Computed values

Crystal	Space group	Functional	Net magnetic moment [μB/atom]
ZnCuLaAs2	P3m1, trigonal	r²SCAN+rVV10	0.0
TiMnSb4	I422	r2SCAN	0.5